Calculated properties

* the reaction O3* → O2* + O* on Ru(10-15) precovered with 2.2 tmm per nm², 1.35 nm² cell, tmm: trimethylenemethane: harmonic transition-state theory on r2SCAN+rVV10//rev-vdW-DF2 (remark: the same calculation in rev-vdW-DF2 missed its lab check on clean surfaces' barriers; the layer rearranges into a lower form than its reference; an adsorbed state may be short-lived; it may split as it lands; the layer has a lower arrangement that the search missed; the layer rearranges into a higher form than its reference, and a lower one may exist; the search may have missed a lower arrangement of the layer; the barrier may be far too high, as the top wasn't joined to the reactant; no saddle, as the path falls straight to the products; further bonds break past the saddle) log10 kb (s⁻¹ per site, unit coverages) at 300 °C -23.0
* GaN (gallium mononitride), (Mn_Ga + Sn_Ga) complex, q = 0, S = 5/2, approximately C1 symmetry: DD-PBE0 on HSE06 geometries total gallium spin population 0.11 electrons, total manganese spin population 4.52 electrons, total nitrogen spin population 0.36 electrons, total tin spin population 0.01 electrons
* MgO (Fm-3m), interstitial H, net spin 1 μB at charge 0 and 0 μB at charge -1: HSE (remark: one charge is never the lowest (negative U); such values missed their lab check) relaxation energy in charge state 0, from the equilibrium geometry of charge state -1 1.83 eV, Huang–Rhys factor in charge state 0, starting from the geometry of charge state -1 28, energy of the effective phonon mode at charge 0, 1D configuration coordinate for the 0/-1 transition 61 meV, relaxation energy in charge state -1, from the equilibrium geometry of charge state 0 2.04 eV, Huang–Rhys factor in charge state -1, starting from the geometry of charge state 0 29, energy of the effective phonon mode at charge -1, 1D configuration coordinate for the 0/-1 transition 66 meV
* a-InGaZnO₄ terminated by OH at an areal density of 6.9 nm⁻², band of the twist of SiH2 bonded to N and O (mixed with the C-C stretch of CH3 bonded to C; one mode per cell) at the reacting site before the step O-SiH2(NHtBu)* + H2O → O-SiH2(OH)* + tBuNH2 (earlier: SiH2(NHtBu)2 binds at O-H and loses NHtBu as tBuNH2), slab model with a cell area of 1.2 nm²: GGA-PBEsol (remark: not checked against measurements; one small patch, and a learned potential made the glass; rough, from few k-points) IR intensity per cell summed over both in-plane directions 4.5 km/mol